Computed values

1. 3R-calcium digermanide (R-3m): Meep, on r2SCAN wire-grid extinction ratio at 193 nm 11.6 dB, wire-grid transmittance at 193 nm 27 %
2. AgZnGa (P3m1): Meep, on r2SCAN wire-grid extinction ratio at 193 nm 3.9 dB, wire-grid transmittance at 193 nm 23 %
3. Mn₂VO₅ (C2/c), gap: HSE06, wavelength: 193, period: 100, width: 30, height: 300: Meep, on r2SCAN with the gap of HSE06 (remark: a lower bound) wire-grid extinction ratio at 193 nm 59.7 dB
4. ThRhCd₂ (Fm-3m): Meep, on r2SCAN wire-grid extinction ratio at 193 nm 20.8 dB, wire-grid transmittance at 193 nm 28 %